HSE06-D3(BJ)//r2SCAN+rVV10 with a CCSD(T) cluster correction predicts that the reaction O-H* + SiH3Cl → O-SiH3* + HCl (first ligand exchange) on low-cristobalite SiO2(101) carrying 4.9 single (Q³) SiOH groups per 100 Å² (1.63 nm² supercell) (remark: r2SCAN+rVV10 missed its lab check on barriers) has an E_act (adsorbed reactants → TS) of 0.87 eV, a barrier height measured from the separated reactants of 0.46 eV, a reverse barrier from the adsorbed products of 0.90 eV and an effective barrier with desorption included (largest climb from any state to a later one along the reaction path) of 0.87 eV.